First-principles data

LaAgSbF (P4/nmm) was studied in r2SCAN, where its mean Bader charge on lanthanum atoms equals 1.87 e, its mean Bader charge on silver atoms equals -0.08 e, its mean Bader charge on antimony atoms equals -0.93 e and its mean Bader charge on fluorine atoms equals -0.86 e.
CoIrGe (Pnma) was studied in r2SCAN, where its mean Bader charge on cobalt atoms equals 0.34 e, its mean Bader charge on iridium atoms equals -0.85 e and its mean Bader charge on germanium atoms equals 0.51 e.